Simulation summary

| Crystal | System | Method | Remark | ε_vert(0→+1) − E_VBM(a-HfO2) [eV] | Reorganization energy in the final charge state, q = 0 → +1 [eV] | ΔQ between the relaxed geometries of charge states +1 and 0 [amu^½ Å] |
|---|---|---|---|---|---|---|
| hydrogen interstitial close to the amorphous HfO2/amorphous Al2O3 interface | distance to interface 1 = 1.9 Å, in a-Al2O3, CN(O) = 1 at q = +1, CN(Al) = 2 at q = -1 | DFT-HSE06 | one site in one model; one charge is only metastable; the H stays a proton, with its electrons on the stack's own atoms; this method missed its lab check; includes rebonding | 2.21 | 3.25 | 12.8 |